DFT results

| formula | space group | case | method | remark | result |
|---|---|---|---|---|---|
| a free-standing (001) film of 6 cation layers cut from polar orthorhombic (Pca21) Hf0.5Zr0.5O2 | - | polar axis c, Hf and Zr in alternate planes, with 1 × (O replaced by N on the positive face and H⁺ added on the negative face) per 26 Å² cell | r2SCAN+rVV10 | not checked against measurements | interplanar spacing of cation planes 1 and 2, indexed from the surface the polarization points toward 2.205 Å |
| o-hafnium(IV) oxide | Pca2_1 | La–Y complex (La_Hf–Y_Hf), charge -1, spin 1/2, about C1 symmetry, nucleus: Hf with 7 O at 2.03 to 2.27 Å, 2.06 Å from the atom with the most spin | r2SCAN on HSE06 geometries | this charge is never the stable one; the electron may be partly the host's own; the isotropic part lacks core polarization | isotropic component of the ¹⁷⁷Hf hyperfine tensor -22.4 MHz; dipolar ¹⁷⁷Hf hyperfine coupling constant T (A∥ = a_iso + 2T) -0.69 MHz |